reconstructed bare β-Ga₂O₃(010), recoil ejection of Ga from the surface, PKA: Ga, 4 Ga-O bonds to the surface, depth 0.29 Å below the highest atom, polar angle 25° from the outward normal, random unblocked azimuth, 1.37 nm² cell, 0 K
functional: r2SCAN meta-GGA
mean d_Ga-O to the surface prior to the kick: 1.88 Å
q(Ga) of the kicked atom (Bader partitioning, before recoil): 1.83 e
avg. Bader charge (bonded O neighbors, pre-kick): -1.23 e